Simulation summary

## amorphous In-Ga-Zn-O (In:Ga:Zn = 2:1:3), O atom (bonded to 1 In, 1 Ga and 1 Zn; 2.79 Å from the defect) at an O vacancy holding one H (charge -1; as H on metal; the missing O was bonded to 2 In, 1 Ga and 1 Zn; nearest metals In at 2.1 Å, Zn at 2.1 Å, Ga at 2.1 Å, In at 2.2 Å and Zn at 3.3 Å)
r²SCAN results
remark: such values missed their lab check; a learned potential made the glass; metals trap two of the electrons, and in HSE06 such forms are almost never as stable as charge +1; includes a lasting rearrangement of the glass
electric quadrupole coupling constant C_Q of the O-17 nucleus: 4.55 MHz
EFG tensor asymmetry: 0.30

## a-InGaZnO4 cooled at a rate of 270 × 10¹² K/s, O atom (bonded to 2 Ga and 2 Zn; 3.07 Å from the defect) at an O vacancy holding two H (charge 0; as two H on metals; the missing O was bonded to 3 Zn; nearest metals Zn at 1.6 Å, Zn at 2.1 Å, Zn at 2.3 Å, Zn at 3.1 Å and In at 3.7 Å)
HSE06 on r2SCAN geometries results
remark: such values missed their lab check; a learned potential made the glass
electric quadrupole coupling constant C_Q of the O-17 nucleus: 3.73 MHz

## amorphous indium gallium oxide with an atomic In:Ga ratio of 1:2, O atom (bonded to 2 In and 1 Ga; 3.51 Å from the defect) at an O vacancy (charge +2; the missing O was bonded to 1 In and 2 Ga; nearest metals Ga at 1.8 Å, Ga at 2.2 Å, In at 2.7 Å, Ga at 3.5 Å and Ga at 3.5 Å)
HSE06 on r2SCAN geometries results
remark: such values missed their lab check; a learned potential made the glass; includes a lasting rearrangement of the glass
electric quadrupole coupling constant C_Q of the O-17 nucleus: 5.18 MHz

## amorphous In-Ga-Zn oxide (In:Ga:Zn = 3:1:1), O atom (bonded to 1 In, 1 Ga and 1 Zn; to 2 In, 1 Ga and 1 Zn without the defect; 2.60 Å from the defect) at an O vacancy holding one H (charge +1; as H on metal; the missing O was bonded to 2 In and 2 Zn; nearest metals Zn at 1.8 Å, In at 2.2 Å, Zn at 2.6 Å, In at 3.1 Å and Ga at 3.1 Å)
LAK on r2SCAN geometries results
remark: such values missed their lab check; a learned potential made the glass
electric quadrupole coupling constant C_Q of the O-17 nucleus: 4.66 MHz